{"compound": "In-Ga-Zn oxide (amorphous, 2:1:1 metal atomic ratio)", "system": "H atom (neighbours Zn at 1.68 Å (which has 3 O), Ga at 1.70 Å (4 O); nearest O at 2.44 and 2.52 Å; H at 1.94 Å) at an O vacancy holding two H (charge +1; as two H on metals; the missing O was bonded to 1 In, 1 Ga and 1 Zn; nearest metals Zn at 1.7 Å, Ga at 2.0 Å, In at 2.3 Å, Ga at 2.8 Å and Zn at 3.6 Å)", "method": "LAK on r²SCAN geometries", "remark": "a learned potential made the glass; the structure isn't a minimum in HSE06; this form is never the stable one in HSE06", "isotropic ¹H hyperfine coupling [MHz]": 389, "principal ¹H hyperfine value (smallest in size) [MHz]": 384, "principal ¹H hyperfine value (middle in size) [MHz]": 386, "principal ¹H hyperfine value (largest in size) [MHz]": 397}
{"compound": "bare W(110)", "system": "MoCl5 adsorbed on a full inhibitor layer of ethanethiol (bound by EtSH → C2H5S* + ½ H2; 6.1 per nm²), 1.48 nm² cell, gas at 10 Pa", "method": "transition-state theory on r²SCAN+rVV10", "remark": "not checked against measurements; each molecule is taken to wait as the bound ion; the adsorbed precursor is ionized, so this holds only at about one per cell; with estimated vibrations", "log10 of the equilibrium fractional coverage by the intact molecule, ignoring reactions (400 °C)": 0.0}